TiRu2OsAl2 (11-20) (#164) / RPBE (remark: on (11−20), next to Os, Ru and Ti) / energy of N2's fragments side by side in RPBE -1.94 eV
Sc3Bi2Se (#70) / r2SCAN meta-GGA / magnetic moment 0.0 μB/atom
ZrNbGa4 (#26) / r2SCAN meta-GGA / volume 17 Å³/atom
NbVO5 (#62) / r2SCAN meta-GGA / density 3.22 g/cm³ / energy above competing phases -36 meV/atom / cohesive energy 6.33 eV/atom
Mn3Ni5 (#65) / r2SCAN meta-GGA / root-mean-square Fermi velocity 3.03 10⁵ m/s / plasma frequency along a 3.29 eV / plasma frequency along b 3.74 eV / plasma frequency along c 3.79 eV
theta-TaN (P-6m2), (10-10) surface, sites: 1 / RPA, on RPBE's structures / adsorption energy of H in the RPA -1.17 eV / adsorption energy of N in the RPA -1.46 eV / adsorption energy of H less that of N in the RPA 0.29 eV
Ca3SbN (#63) / r2SCAN meta-GGA / largest atomic moment 0.07 μB / magnetisation 0.05 T / size of the spin polarisation at Fermi level 78 %
Y3Ga3Ir2O12 (Ia-3d) / r2SCAN meta-GGA / shear modulus 61 GPa / Young's modulus 164 GPa
yttrium disilicide (YSi2) (#63) / r2SCAN meta-GGA / bulk modulus 87 GPa
Pr2Ti2O7 (Fd-3m), (111) surface / r2SCAN meta-GGA (remark: may be polar) / surface energy 1.2 J/m2
Mg2SnSe2I2 (#166) / r2SCAN+rVV10 / shear modulus 16 GPa / Young's modulus 40 GPa
Cs2NiTe2 (#65) / DD-r2SCANH with spin-orbit coupling / calculated band gap 1.7 eV